{"formula": "Sr4YIn5", "sg": "P4/mmm", "xc": "DFT-r2SCAN", "remark": "metallic, and in good metals electrons carry most of the heat", "K/μ": 1.70, "longitudinal speed of sound [km/s]": 3.45, "shear sound velocity [km/s]": 1.98, "average speed of sound [km/s]": 2.20, "Debye temperature TD [K]": 207, "lower limit of lattice thermal conductivity [W/(m·K)]": 0.41}